hcp elemental gallium by r2SCAN-L => density of states within about 0.2 eV of the Fermi energy 0.394 states/eV per atom, mean Fermi velocity ⟨vF⟩ 15.58 10⁵ m/s, E − E(Pa-3) 1.75 meV atom⁻¹
Se3Sn2Te (R3m) by LDA => density of states within about 0.2 eV of the Fermi energy 0.735 states/eV per atom
TbPtC2 (Amm2), +1% uniaxial strain along [100] by mBEEF (remark: doubtful: the run may have ended in a false, metastable or unconverged electronic or spin state) => density of states within about 0.2 eV of the Fermi energy 0.763 states/eV per atom, mean Fermi velocity ⟨vF⟩ 1.449 10⁵ m/s, spin polarization near the Fermi level -74.74 %, maximum site-projected spin moment 5.639 Bohr magnetons
Ga2GeN (P63/mmc), external pressure of 9 GPa by LDA => density of states within about 0.2 eV of the Fermi energy 0.327 states/eV per atom
HfCo3 (Pm-3m) by LDA => density of states within about 0.2 eV of the Fermi energy 1.527 states/eV per atom, mean Fermi velocity ⟨vF⟩ 2.314 10⁵ m/s, spin polarization near the Fermi level -22.03 %, maximum site-projected spin moment 0.366 Bohr magnetons
AlCuPt (Imma), external pressure of 5 GPa by r2SCAN => density of states within about 0.2 eV of the Fermi energy 0.358 states/eV per atom
Cr3Ge2W3 (R32), lattice parameters set to V3Cr3Ge2 values by LDA => density of states within about 0.2 eV of the Fermi energy 0.565 states/eV per atom
HfMg2Pb (P4/mmm) by MS2 => density of states within about 0.2 eV of the Fermi energy 0.446 states/eV per atom, mean Fermi velocity ⟨vF⟩ 6.080 10⁵ m/s
MgNi4Si3Y2 (P-4m2) by LDA => density of states within about 0.2 eV of the Fermi energy 0.660 states/eV per atom
CGeSi4Sn2 (Pm) by PBEsol => density of states within about 0.2 eV of the Fermi energy 0.131 states/eV per atom
B8MnRe (P2/m) by SCAN+rVV10 => density of states within about 0.2 eV of the Fermi energy 0.203 states/eV per atom, spin polarization near the Fermi level -0.77 %, maximum site-projected spin moment 0.863 Bohr magnetons
Cu2MgSiTe4 (Amm2) by PBEsol => density of states within about 0.2 eV of the Fermi energy 0.294 states/eV per atom